DFT results

## K2P2S6 in Immm, gap: HSE06, wavelength: 589, thickness: 500
r2SCAN+rVV10 with independent particles and HSE06's gap results
electronic permittivity by independent particles: 4.44

## rhombohedral BiAlO3 in R3c, gap: HSE06, wavelength: 589, thickness: 500
r2SCAN+D4 with independent particles and HSE06's gap results
electronic permittivity by independent particles: 5.28

## Li₆LuSb₃ (lithium lutetium antimonide) in R-3m, rhombohedral, gap: HSE06, wavelength: 589, thickness: 500
r2SCAN+rVV10 with independent particles and HSE06's gap results
electronic permittivity by independent particles: 11.15

## zinc blende magnesium selenide in F-43m, cubic, gap: G0W0, wavelength: 589, thickness: 500
r2SCAN+rVV10 with independent particles and G0W0's gap results
electronic permittivity by independent particles: 3.97
observed: MgSe (rock-salt, Fm-3m): electronic permittivity 5.95

## Cs2PdI6 in Fm-3m, gap: HSE06, wavelength: 589, thickness: 500
r2SCAN with independent particles and HSE06's gap results
electronic permittivity by independent particles: 6.85

## MgSiAsP in I2₁2₁2₁, orthorhombic, gap: HSE06, wavelength: 589, thickness: 500
r2SCAN+rVV10 with independent particles and HSE06's gap results
electronic permittivity by independent particles: 8.14

## NaCuS (sodium copper sulfide) in P6₃/mmc, hexagonal, gap: HSE06, wavelength: 589, thickness: 500
r2SCAN with independent particles and HSE06's gap results
electronic permittivity by independent particles: 5.71

## Bi₃SbI₂Br₂ in Cm, monoclinic, gap: HSE06, wavelength: 589, thickness: 500
r2SCAN+rVV10 with independent particles and HSE06's gap results
electronic permittivity by independent particles: 9.54

## KMgSb (potassium magnesium antimonide) in P4/nmm, tetragonal, gap: HSE06, wavelength: 589, thickness: 500
r2SCAN with independent particles and HSE06's gap results
electronic permittivity by independent particles: 7.17

## KScSe₂ (potassium scandium selenide) in R-3m, rhombohedral, gap: HSE06, wavelength: 589, thickness: 500
r2SCAN+rVV10 with independent particles and HSE06's gap results
electronic permittivity by independent particles: 5.69

## CdAs (cadmium arsenide) in P4₂/mnm, tetragonal, gap: HSE06, wavelength: 589, thickness: 500
r2SCAN+rVV10 with independent particles and HSE06's gap results
electronic permittivity by independent particles: 14.28

## RaPtI₆ (radium platinum iodide) in C2/c, monoclinic, gap: HSE06, wavelength: 589, thickness: 500
r2SCAN+rVV10 with independent particles and HSE06's gap results
electronic permittivity by independent particles: 7.84

## PbF2 in P-62m, gap: HSE06, wavelength: 589, thickness: 500
r2SCAN+rVV10 with independent particles and HSE06's gap results
electronic permittivity by independent particles: 3.65
observed: PbF2 (fluorite, Fm-3m): electronic permittivity 2.9 (approximate value)

## Cs₅Bi₃B₂S₁₀ in P2/m, monoclinic, gap: HSE06, wavelength: 589, thickness: 500
r2SCAN+rVV10 with independent particles and HSE06's gap results
electronic permittivity by independent particles: 6.00

## Cs2AlH2(BH4) in Cmcm, gap: HSE06, wavelength: 589, thickness: 500
r2SCAN with independent particles and HSE06's gap results
electronic permittivity by independent particles: 3.69

## caesium tetraiodocadmate in C222₁, orthorhombic, gap: HSE06, wavelength: 589, thickness: 500
r2SCAN+rVV10 with independent particles and HSE06's gap results
electronic permittivity by independent particles: 3.45